At the r2SCAN meta-GGA level, an H atom (neighbours Ga at 1.61 Å (which has 3 O), In at 2.25 Å (5 O); nearest O at 2.68 and 2.69 Å; H at 2.23 Å) at an O vacancy holding two H (charge 0; as two H on metals; the missing O was bonded to 2 In and 1 Ga; nearest metals Ga at 1.8 Å, In at 2.3 Å, In at 2.4 Å, Ga at 3.2 Å and Ga at 3.4 Å) in InGaZnO₄ in a low-density amorphous state at 5.24 g/cm³ (remark: such values missed their lab check, which had only other elements; a learned potential made the glass) shows a nuclear quadrupole coupling constant C_Q of ²H of 0.071 MHz and a quadrupole asymmetry parameter η of 0.12.